Computed values

Compound  Space group  Functional  Inversion energy by G0W0 (negative if inverted) [eV]  Margin of the class by G0W0 [eV]
chalcopyrite CdSiAs2  I-42d, tetragonal  G0W0 from HSE06 with spin-orbit coupling  1.71  1.71
rock-salt YAs  Fm-3m, cubic  G0W0 from HSE06 with spin-orbit coupling  0.89  0.89